Simulation summary

| Crystal | Symmetry | System | Functional | Remark | Sulfur-33 hyperfine interaction principal value closest to zero [MHz] | ³³S principal hyperfine coupling constant of intermediate magnitude [MHz] | ³³S A-tensor eigenvalue with the largest absolute value [MHz] |
|---|---|---|---|---|---|---|---|
| zinc-blende GaP | F-43m | S on P's site next to a vacancy of Ga, charge 0, spin 1, about C3v symmetry, nucleus: S with 3 Ga at 2.35 Å, part of the defect, 3.81 Å from the atom with the most spin | hybrid DFT (HSE06) | the isotropic part lacks core polarization | -1.85 | -1.85 | -1.96 |
| zinc-blende GaAs | F-43m | O on As's site next to S on As's site, charge +1, spin 1/2, about Cs symmetry, nucleus: S with 4 Ga at 2.44 to 2.50 Å, part of the defect, 2.5 Å from the atom with the most spin | hybrid DFT (HSE06) | this charge is never the stable one; the isotropic part lacks core polarization | 20.6 | 21.1 | 35.4 |